With rev-vdW-DF2, we obtain for CHCCHCC* dissociation to CCCHCC* and H* on the Al/Co-terminated CoAl(110) surface at a preadsorbed O coverage of 4.4 nm⁻² (slab cell with a surface area of 0.91 nm²) (remark: this method missed its lab check on clean surfaces' barriers; counts from the reactant's rearranged layer) a difference in gas-referenced transition-state energy between the covered and clean surfaces (covered − clean) of 0.06 eV.
Calculations on a Cl atom (in Cl3Ti; bonded to Ti; one of 2 alike) of reacted TiCl4 (split into Cl3Ti (on F, O and Zn) and Cl (on Zn)) on fluorinated wurtzite ZnO(101̄0) with 11.9 F per nm² (at a coverage of 0.75/nm²) with HSE06 ΔSCF on r²SCAN+rVV10 geometries (remark: its lab check passed, but had no case like this; the surface is metastable, as it has a lower form; other products may be lower) yield a Cl 2p3/2 BE (vs. E_vac of the adsorbate-free surface, one-point calibration to experiment) of 205.61 eV.
With HSE06 on r²SCAN geometries, we obtain for a Ga atom (bonded to 4 O; to 5 O without the defect; 3.64 Å from the defect) at interstitial H (charge -1; as H on metal; nearest metals Ga at 1.6 Å, Ga at 2.5 Å, Ga at 3.0 Å, Ga at 3.2 Å and Ga at 3.3 Å) in a-Ga₂O₃ (remark: such values missed their lab check; a learned potential made the glass; usually not the lowest form at this charge; includes a lasting rearrangement of the glass; the sign means little, as η is near 1) a C_Q(⁷¹Ga) of 9.3 MHz.
With r²SCAN-D4//ωB97X-D3(BJ), we obtain for an intermediate of the gas-phase protolysis Ru(C2H5)Cp(CO)2 + CH3CH(CH3)OH → Ru(CH3CH(CH3)O)Cp(CO)2 + C2H6 (singlet, in which the incoming O or N is bound to a CO's carbon, off the path) (remark: not checked against measurements) a ΔH(298 K) relative to separated reactants of 48.0 kJ/mol.
Calculations on a 5-layer stack of BN in Ab Bc Ab Bc Cb stacking (stacking listed bottom to top, anions in uppercase) with optB86b-vdW (remark: not checked against measurements; this method probably binds layers somewhat too strongly) yield an interlayer adhesion energy per interface of 25.49 meV/Å².
Calculations on the Al_Ru–S_Ru defect pair in Ru [No. 194] (separated by 3.73 Å, their lattice sites by 4.27 Å, 3 host atoms adjacent to both, 96-site supercell) with DFT (r2SCAN) (remark: this method missed its lab check on indium's pairs in Cu and Ag; the interaction reaches far, so further shells and periodic images may matter) yield an Eb (positive if bound) of -0.086 eV.
Calculations on an N atom (bonded to 2 C and Mo, and to Hf of the surface) of intact adsorbed Mo(NMe2)4 on amorphous HfO2 with 6.7 OH per nm² (coverage 0.84 per nm²) with r²SCAN ΔSCF on r²SCAN+rVV10 geometries (remark: not checked against measurements; one small patch, and a learned potential made the glass; a lower magnetic state wasn't used; at best metastable, as a reacted form is lower) yield a N 1s core-level BE shift referenced to N bonded to 2 C and Mo in the isolated Mo(NMe2)4 precursor of -0.86 eV, an initial-state part of the N 1s shift (relative to N bonded to 2 C and Mo in gaseous Mo(NMe2)4) of 0.10 eV and a final-state (screening) part of the N 1s shift (relative to N bonded to 2 C and Mo in gaseous Mo(NMe2)4) of -0.96 eV.
With DFT (LDA), we obtain for Gd-doped layered hexagonal GaN (33.3% of cation sites, layers held flat) (-2% biaxial strain relative to the wurtzite phase's (0001) plane, one Ga₃₂Gd₁₆N₄₈ SQS cell) (remark: not checked against measurements) an energy relative to the wurtzite film of 408.9 meV per formula unit.
Calculations on rhodium thermal ALD on the Rh(100) surface by alternating Rh(CH₂CHCH₂)₃ and NH₃ pulses (doses: 10 Pa for 2 s then 100 Pa for 10 s, with 5 s purges) with a mean-field microkinetic model on rev-vdW-DF2 (worse than guessing on published processes) (remark: this model missed its lab check; the precursor already loosens a ligand as it lands; the model has no sink for the precursor's carbon, so any that stays limits growth; saturation is unsure, as dense layers rebuild the surface; no growth of Rh, with solid C favoured; that may be false, as this functional puts deposition too far uphill) yield a net Rh gain per ALD cycle at a substrate temperature of 100 °C of 0.00 atoms/nm², a net Rh gain per ALD cycle at a substrate temperature of 200 °C of 0.00 atoms/nm², a net Rh gain per ALD cycle at a substrate temperature of 300 °C of 0.00 atoms/nm² and a net Rh gain per ALD cycle at a substrate temperature of 400 °C of 0.046 atoms/nm².
With r²SCAN + Landauer transport, we obtain for the Co_Si substitutional defect at the (101) twin boundary of MnP-type NiSi (segregant areal density 0.99 nm^-2) (remark: this method missed its lab check on pure metals' clean boundaries; a lower structure may exist; what a magnetic solute adds depends strongly on the functional; may not be converged) a spin-resolved specific resistance (spin up) of 4.51 fΩ m² and a spin-down areal resistance of 4.85 fΩ m².
With DFT-PBEsol, we obtain for the band of the antisymmetric Si-C stretch of CH3 bonded to Si (mixed with the rock of CH3 bonded to Si; the higher in wavenumber of 2 such; 2 modes per cell) at the reacting site after the step SiMe3(NMe2) → SiMe3* + NMe2* on bare GaN(101̄0) (1.0 nm² per periodic cell) (remark: not checked against measurements; the product may have lower forms; rough, from few k-points) a sum of the two in-plane components of the infrared intensity per cell of 190 km/mol.
With LC-ωPBE-D3(BJ)/SMD//B3LYP-D4 with no outer waters, we obtain for the formation of [Ge(C₂O₄)₃]²⁻ and 2 H₂O from [Ge(C₂O₄)₂(OH)₂]²⁻ and C₂H₂O₄ in aqueous solution (ligand, in any protonation state: oxalate) (remark: not checked against measurements, and ωB97M-V/SMD's mean absolute error on binding constants is 9.3 log units) a log10 equilibrium constant (25 °C) of 9.5.
Calculations on an O atom (neighbours Ga at 1.91 Å (which has 5 O), Zn at 1.96 Å (4 O), Zn at 1.97 Å (4 O), Zn at 2.29 Å (4 O)) in amorphous Ga-Zn oxide (Ga:Zn = 1:1) (defect-free, quenched sample 3, 1 eV broadening, energy scale calibrated to ZnO's measured peak) with r²SCAN with a full core hole (remark: not checked against measurements; a learned potential made the glass) yield an O K-edge absorption cross section at the 1st of 2 peaks of 1.32 Mb and a cross section at the 2nd of 2 maxima in the O K-edge NEXAFS of 0.56 Mb.
With PW6B95-D3(BJ)//ωB97X-D3(BJ) (ωB97X-V for some structures), we obtain for the gas-phase ligand exchange Ru(acac)2(CO)2 + SiH2I2 → Ru(acac)I(CO)2 + SiH2IOC(CH3)(CHC(CH3)(O)) (acac: acetylacetonate) (remark: not checked against measurements) an enthalpy of activation at 298 K (singlet pathway, from separated reactants) of 49.1 kJ/mol.
Calculations on a tin-for-selenium substitution in rhombohedral Bi₂Se₃ [No. 166] (substitutional on Wyckoff letter c (multiplicity 6), bismuth coordination number 3, mean neighbour distance 2.85 Å) with DD-RSH-CAM (remark: this charge state isn't settled) yield a nearest-neighbour Sn–Se distance, charge state +4 of 2.68 Å, a tin displacement from the lattice site in the +4 charge state of 1.33 Å, a nearest-neighbour Sn–Se distance, charge state +3 of 2.70 Å, a tin displacement from the lattice site in the +3 charge state of 1.28 Å, a nearest-neighbour Sn–Se distance, charge state 0 of 2.75 Å and a tin displacement from the lattice site in the 0 charge state of 0.62 Å.
With r²SCAN with half a core hole, we obtain for an O atom (neighbours Zn at 1.91 Å (which has 4 O), Zn at 1.92 Å (4 O), In at 2.07 Å (5 O)) in a-In–Ga–Zn–O with cation ratio In:Ga:Zn = 3:1:2 (sample 5, generated by quenching, no defect introduced, smeared by 1 eV, energy axis anchored to the peak position measured for ZnO) (remark: such values missed their lab check; a learned potential made the glass) an O K-edge XANES onset energy at σ = 0.25 Mb of 531.39 eV, a centroid energy of the O K-edge absorption spectrum between 528 and 548 eV of 538.61 eV and a X-ray energy at which the O K-edge absorption has its only peak of 536.6 eV.
Calculations on a-Al₂O₃/a-SiO₂ interface with a nearby oxygen vacancy (1.2 Å from interface 1 on the amorphous Al₂O₃ side) with DFT (r2SCAN) (remark: one site in one model; includes a wider rearrangement of the stack; an unsure charge correction; a lower structure may be missing; the same calculation in HSE06 missed its lab check) yield an ε(+2/0) − E_VBM, a-Al₂O₃ of 3.11 eV.
With HSE06 at r²SCAN's lattice, we obtain for a defect pair of a magnesium-for-indium substitution and a silicon-for-indium substitution in bixbyite In₂O₃ [No. 206] (charge state 0, C1 symmetry) (remark: the structure may be metastable in r2SCAN; further local modes may be missing) an average Si–O bond length over 4 bonds to the defect Si of 1.685 Å and an average Mg–O bond length over 3 bonds to the defect Mg of 2.103 Å.
With RPBE//r²SCAN+rVV10, we obtain for the reaction HCl(g) → Cl* + H* (dissociative adsorption) at the two atoms of one dimer (bare As and bare As) on clean InAs(001) β2(2×4) (top-layer dimer, 2.96 nm² cell) (remark: not checked against measurements) a reactant adsorption energy (negative if bound) of 0.03 eV and a product energy referenced to the separated reactants of 0.70 eV.
With LAK on r²SCAN geometries, we obtain for a Ga atom (bonded to 5 O; to 4 O without the defect; 3.47 Å from the defect) at an O vacancy holding two H (charge 0; as two H on metals; the missing O was bonded to 4 Zn; nearest metals Zn at 1.9 Å, Zn at 1.9 Å, Zn at 1.9 Å, Zn at 2.2 Å and Ga at 3.5 Å) in a-In–Ga–Zn–O with cation ratio In:Ga:Zn = 5:1:6 (remark: such values missed their lab check; a learned potential made the glass) a C_Q(⁷¹Ga) of -13.0 MHz.
With rev-vdW-DF2 on r²SCAN+rVV10 geometries, we obtain for the reaction W-O + NH3 → W-NH2 + H-O of one molecule with one W-O bond in WO₃ (amorphous) (representative W–O bond, 1.7 Å long, attacked W 5-coordinated by O, leaving O 1-coordinated by W) (remark: barely checked against measurements; a learned potential made the glass; its cells are open ones, with large voids; probably about 0.2 eV too low, to judge by coupled cluster on molecules; the search is unsure in glasses with a metal; the attacked bond doesn't fully break) an ETS (vs. free gas + empty glass) of 0.66 eV and an ETS − E(lowest state of the molecule beside the bond) of 1.82 eV.
With RPBE on r²SCAN geometries, we obtain for the gallium recoil atom in GaP [No. 216] (struck atom bonded to 4 P, 27.1 eV transferred, single event, 144 atoms per cell, 0 K, initial momentum along [-1 0.15 0.55], 46° off the direction to a bonded atom, P lying 4.4 Å downrange at a lateral offset of 1.1 Å) (remark: not checked against measurements; may depend on the cell's size, as an interstitial ended nearer an image of its vacancy; run without spin, though a magnetic state lies lower) a stored energy of the relaxed damage of 6.56 eV.
Calculations on a defect pair of a carbon-for-oxygen substitution and a tungsten-for-hafnium substitution in HfZrO₄ [No. 7] (polar orthorhombic phase, Hf and Zr in alternate (001) planes, charge +1, spin 1/2, on the O site with 2 Hf and 1 Zr at a mean 2.11 Å, about C1 symmetry, nucleus: Zr with 6 O at 2.03 to 2.26 Å and 1 C at 2.36 Å, 2.36 Å from the atom with the most spin) with DD-PBE0 on HSE06 geometries (remark: not checked against measurements; this charge is never the stable one) yield an e²qQ/h (⁹¹Zr) of -28.3 MHz.
Calculations on the reaction MoHCp2* → MoCp2* + H* on Si-terminated hexagonal MoSi2(10-11) with harmonic transition-state theory on optB88-vdW//rev-vdW-DF2 (remark: the same calculation in rev-vdW-DF2 missed its lab check on barriers; the surface itself rearranges) yield a log10 of the forward rate constant in s⁻¹ at 200 °C of 10.1, a log10 of the forward rate constant in s⁻¹ at 300 °C of 10.7, a log10 of the forward rate constant in s⁻¹ at 400 °C of 11.1 and a log10 of the backward rate constant in site⁻¹ s⁻¹ at 300 °C and unit coverages of 4.0.